According to HSE06, CoPtAl2 intermetallic (P2_1) (-1.5% [100] uniaxial strain) has a calculated energy band gap of 0.00 eV.
According to r2SCAN, FeLuSrBaO6 (F-43m) has a calculated energy band gap of 0.76 eV.
According to PBEsol, Au4Cu3In intermetallic (I4/mmm) (+1.6% [100] uniaxial strain) has a calculated energy band gap of 0.00 eV.
At the HSE06 level, SrCoAl2 intermetallic (Cmcm) shows a calculated energy band gap of 0.00 eV.
According to HSE06, Pb2Hf2ZrO8 (lead hafnium zirconium oxide) (C2/m) (under 5 GPa) has a calculated energy band gap of 4.49 eV.
At the HSE06 level, Co4Fe3Ni intermetallic (P-4m2) (under 6 GPa) shows a calculated energy band gap of 0.00 eV.
At the mBEEF level, TiTa4Fe5 (P4/mmm) (-1.2% biaxial strain in the (001) plane) (remark: doubtful) shows a calculated energy band gap of 0.00 eV.
According to HSE06, Y2RePt3Si4 (yttrium rhenium platinum silicide) (P-4m2) has a calculated energy band gap of 0.00 eV.